Task: estimate the PET-OMat-S (machine-learned potential) result for Al2Mg2Sr (Cm, No. 8).
Answer: lowest optical phonon at the zone centre (negative if imaginary) 76.01 cm⁻¹

Task: estimate the CHGNet 0.3.0 (machine-learned potential) result for As3Ga2In (I-4m2, No. 119) (remark: without LO-TO splitting).
Answer: highest zone-center phonon frequency 180 cm⁻¹